{"formula": "TiO2(110) (brookite type) covered by Co(0001)", "xc": "r²SCAN+rVV10", "remark": "this method failed a lab check: a work of adhesion's change between two substrates", "work of interfacial separation per unit area [J/m2]": 1.12, "work of adhesion (capped at twice the metal surface energy) [J/m2]": 1.12, "contact angle [deg]": 124}
{"formula": "fcc Au(111)/cubic MgTe2(100) junction", "xc": "r²SCAN+rVV10", "shortest nearest-neighbor distance across the interface [Å]": 2.66, "dipole potential step across the interface [eV]": 0.429}
{"formula": "orthorhombic PdSi(111)/tetragonal BAsO4(100) junction", "xc": "r²SCAN+rVV10", "remark": "this method failed a lab check: work of separation", "interface separation energy [J/m2]": 1.33}
{"formula": "Al0.125Ga0.875N/Al0.4375Ga0.5625N on AlN(0001)", "xc": "HSE06+SOC", "electron barrier from Al0.125Ga0.875N into Al0.4375Ga0.5625N [eV]": 0.398, "calculated band gap Eg of Al0.125Ga0.875N [eV]": 3.58, "calculated band gap Eg of Al0.4375Ga0.5625N [eV]": 4.26}
{"formula": "rhombohedral CuAlO2(11-20)/monoclinic TiS3(001) stack, lattice match 2", "xc": "r²SCAN+rVV10 with HSE06 band edges", "hole barrier from CuAlO2 into TiS3 [eV]": -0.0929, "electron barrier from TiS3 into CuAlO2 [eV]": 2.32}
{"formula": "P4/mmm Sr2Nb5O9(001) on P6/mmm NbB2(10-11)", "xc": "r²SCAN+rVV10", "interface separation energy [J/m2]": 1.59, "shortest nearest-neighbor distance across the interface [Å]": 2.26, "ΔΦ (Sr2Nb5O9 relative to NbB2) [eV]": -1.32}
{"formula": "SrPd2Bi2", "sg": "P2_1/m", "xc": "r²SCAN+rVV10", "magnetic moment [Bohr magnetons per atom]": 0.0}
{"formula": "R-3m BaNiF6(11-20) on P21/c HfO2(11-1)", "xc": "r²SCAN+rVV10 with HSE06 band edges", "hole barrier from BaNiF6 into HfO2 [eV]": -2.68, "electron barrier from HfO2 into BaNiF6 [eV]": -4.37}
{"formula": "Pm-3m ThRh3(110) on F-43m NdPdBi(110)", "xc": "r²SCAN+rVV10 with HSE06 band edges", "remark": "this method failed a lab check: a barrier's change between two metals on one substrate; 4f levels left out", "n-type SBH [eV]": 0.364, "p-type SBH [eV]": -0.151}
{"formula": "monoclinic Bi2In4S9(001)/orthorhombic La3TaO7(001) junction", "xc": "r²SCAN+rVV10", "shortest nearest-neighbor distance across the interface [Å]": 2.26}
{"formula": "cubic Xe(100)/cubic ScF3(110) stack", "xc": "r²SCAN+rVV10 with HSE06 band edges", "hole barrier from Xe into ScF3 [eV]": 4.98, "electron barrier from ScF3 into Xe [eV]": 3.16}
{"formula": "Fd-3m ZrW2(111) on P63/mmc Nb4AlC3(0001)", "xc": "r²SCAN+rVV10", "interface separation energy [J/m2]": 5.94, "shortest nearest-neighbor distance across the interface [Å]": 2.85, "ΔΦ (ZrW2 relative to Nb4AlC3) [eV]": 0.425}
{"formula": "I4/mmm K2MgH4(001) on F-43m ZnS(110)", "xc": "r²SCAN+rVV10 with HSE06 band edges", "hole barrier from K2MgH4 into ZnS [eV]": 0.248, "electron barrier from ZnS into K2MgH4 [eV]": 1.45}
{"formula": "Al0.4375Ga0.5625As/MgS0.5625Se0.4375 on Al0.6875Ga0.3125As(110)", "xc": "HSE06+SOC", "hole barrier from Al0.4375Ga0.5625As into MgS0.5625Se0.4375 [eV]": 2.09, "calculated band gap Eg of Al0.4375Ga0.5625As [eV]": 1.90, "calculated band gap Eg of MgS0.5625Se0.4375 [eV]": 3.90}
{"formula": "L21 Co2FeAl(100)/cubic La(100) junction", "xc": "r²SCAN+rVV10", "interface separation energy [J/m2]": 3.49, "shortest nearest-neighbor distance across the interface [Å]": 2.25, "ΔΦ (Co2FeAl relative to La) [eV]": 1.39}
{"formula": "orthorhombic FeSe2(101)/tetragonal BaTiO3(110) junction", "xc": "r²SCAN+rVV10", "interface separation energy [J/m2]": 0.840, "shortest nearest-neighbor distance across the interface [Å]": 1.95, "dipole potential step across the interface [eV]": 1.09}